rev-vdW-DF2 gives CH$_{3}$ on CO-precovered Rh(211) (9.4 CO/nm²) (slab area 1.07 × 10⁻¹⁴ cm² per cell) (remark: this method missed its lab check on clean surfaces; the layer rearranges into a higher form than its reference, and a lower one may exist) an E$_{ad}$ (negative = bound) of -1.67 eV and a weakening of adsorption relative to the clean surface (positive if weaker) of 0.76 eV. harmonic transition-state theory on RPBE//rev-vdW-DF2 predicts that *Al(CH3)3 + *RuF5 → *Al(CH3)3F + *RuF4 on the mixed Al/Ru-terminated RuAl(110) surface (remark: a bond is so stretched that an adsorbate may be little more than its pieces; only an estimate, as no saddle converged) has a log10 of the reverse rate coefficient in s⁻¹ per surface site at 300 °C, for unit coverages of the reacting species of -4.1. r²SCAN on HSE06 geometries gives the Sr–Ta complex (Sr$_\text{Zr}$–Ta$_\text{Zr}$) in monoclinic zirconium(IV) oxide (charge -2, spin 1/2, about C1 symmetry, nucleus: O with 1 Ta at 2.04 Å and 2 Zr at 2.09 to 2.15 Å, 2.04 Å from the atom with the most spin) (remark: in a test radical the isotropic part was over 25% off the all-electron value) a ¹⁷O isotropic hyperfine coupling constant of 0.15 MHz and an electron–nuclear dipolar coupling constant T for ¹⁷O (A∥ = A$_{iso}$ + 2T) of -2.42 MHz. HSE06 on r²SCAN+rVV10 geometries gives an isolated slab with 6 metal-atom layers built from bulk P42/nmc HfO$_{2}$ in the (110) orientation (hkl in the 3.6 × 3.6 × 5.2 Å cell setting, 2 NH$_{3}$/26 Å² adsorbed on each face) (remark: not checked against measurements; it may have no barrier to the lower form; the bare film was held to its symmetry; sensitive to the arrangement of H; only metastable) an ionization energy shift with respect to the bare film (referenced to the bulk band edge, average of both faces) of -2.84 eV. rev-vdW-DF2//r²SCAN+rVV10 gives initially bare Ir(100), after adsorbing 10.2 N per nm² (1.18 nm² cell) (remark: a rebuilt layer, which a real surface needn't reach; r2SCAN+rVV10 missed its lab check on level shifts) a Φ of 5.86 eV and a work-function difference, modified minus unmodified surface of 0.06 eV. RPBE//r²SCAN+rVV10 predicts that the reaction WCl5 → WCl4* + Cl* (dissociative adsorption) on unpassivated Pd(111) surface (slab model with a 1.05 nm² lateral cell) (remark: r2SCAN+rVV10 missed its lab check on barriers; its electronic state is in doubt) has an activation energy with respect to the adsorbed reactant of 0.16 eV, a relative energy of the transition state (zero = separated reactants) of -0.53 eV and a barrier for the reverse reaction of 0.05 eV. DLPNO-CCSD(T)/CBS//B3LYP-D4 plus ωB97M-V/SMD solvation gives the aqueous reaction HF + Si(OH)3(OGeF3) → Si(OH)4 + GeF4 (undissociated molecules at 1 mol/L in pure water, no explicit solvent) (remark: checked against only a few measurements; the continuum hydrates HF too weakly) a change in Gibbs energy on reaction at 25 °C of -2.5 kJ/mol. DD-r²SCAN gives Y on Sn's site in rutile SnO2 (space group P42/mnm) (net spin 1 μB at charge 0 and 0 μB at charge -1) (remark: from an extrapolated curve; such barriers missed their lab check, and real ones can be far lower) a Marcus barrier for electron capture in charge state 0 of 0.44 eV, a classical activation energy for hole capture at charge -1, from the CC diagram of 0.00 eV and a Marcus barrier for hole capture in charge state -1 of 0.00 eV. RPBE//rev-vdW-DF2 gives the reaction 2 Ni(s) + O2(g) → 2 NiO(s) (remark: not checked against measurements) a ZPE-uncorrected reaction energy (electronic energies only) of -2.08 eV, a ΔG$_{rxn}$ (200 °C, each gas at 1 bar) of -1.22 eV, a ΔG$_{rxn}$ (300 °C, each gas at 1 bar) of -1.05 eV and a ΔG$_{rxn}$ (400 °C, each gas at 1 bar) of -0.88 eV. HISS gives an N vacancy near the SiO$_{2}$/polar-Al$_{0.25}$Ga$_{0.75}$N interfaces (Al$_{0.25}$Ga$_{0.75}$N side of interface 1 with SiO$_{2}$ (Al$_{0.25}$Ga$_{0.75}$N(0001), metal polarity), distance 1.3 Å) (remark: one site in one model; shallow levels aren't counted; the defect moves or rebonds away from this site) a lowest-energy charge state with the Fermi level at the Al$_{0.25}$Ga$_{0.75}$N valence band edge of 3 e. harmonic transition-state theory on optB88-vdW//rev-vdW-DF2 gives the reaction HfHCp(NH)Cl* → HfCp(NH)Cl* + H* on Hf/N-terminated HfN(100) (remark: the same calculation in rev-vdW-DF2 missed its lab check on barriers) a base-10 logarithm of the forward reaction rate constant in s⁻¹ at 200 °C of 5.9, a base-10 logarithm of the forward reaction rate constant in s⁻¹ at 300 °C of 7.2, a base-10 logarithm of the forward reaction rate constant in s⁻¹ at 400 °C of 8.0 and a log10 of the reverse rate coefficient in s⁻¹ per surface site at 300 °C, for unit coverages of the reacting species of 10.4. RPBE + harmonic transition-state theory on rescaled rev-vdW-DF2 geometries and vibrations gives inward N diffusion at stepped Mo(321) (5.4 nitrogen adatoms per square nanometer (3 per cell), all left on the surface but the most weakly bound, which moves from its best surface site to its best buried site no deeper than 2.15 Å) (remark: not checked against measurements; a whole plane shifted sideways, so it may depend on the slab's size; the highest saddle may be that of a move along the surface; the saddle leads to a state with another adatom moved) a log₁₀[k(200 °C)/s⁻¹] of -6.5, a log₁₀[k(300 °C)/s⁻¹] of -3.1 and a log₁₀[k(400 °C)/s⁻¹] of -0.7. r²SCAN with HSE06 band edges predicts that vanadium replacing Al in cubic aluminum monophosphide (remark: a charge may not be stable; this method missed its lab check) has a lowest charge state that is stable of -1 e. CCSD(T)//ωB97X-D3(BJ) predicts that the gas-phase dissociative electron attachment e⁻ + TiCl3(OEt) → TiCl3⁻ + OEt (remark: not checked against measurements; a large triples correction; a structure keeps a stray imaginary mode) has a thermodynamic energy threshold E$_{thr}$ at 0 K of 2.40 eV. r²SCAN+rVV10 predicts that the reaction OH* + tBuOH → OtBu* + H2O (surface group's replacement) on hydroxylated anatase-phase TiO$_{2}$ (001), terminal OH site density 4.7 per nm² (slab model with a 1.28 nm² lateral cell) (remark: not checked against measurements) has an E$_{ads}$ before reaction (negative = bound) of -0.94 eV, a reaction energy after desorption of the gaseous product, relative to the separated reactants of -0.39 eV, a ΔE$_{rxn}$ from the separated reactants to the adsorbed products, prior to desorption of -0.78 eV and an energy needed to release the adsorbed product into the gas phase of 0.40 eV. r²SCAN-D4//ωB97X-D3(BJ) predicts that the gas-phase protolysis of the aluminum complex Al(CH$_{3}$CH(CH$_{3}$)O)(CH$_{3}$)(NH$_{2}$) by NH$_{3}$ to give Al(CH$_{3}$CH(CH$_{3}$)O)(NH$_{2}$)$_{2}$ + CH$_{4}$ (remark: the same calculation in ωB97M-V missed its lab check on activation energies) has an activation enthalpy ΔH‡ at 298 K for the singlet pathway from isolated reactants of 18.5 kJ/mol.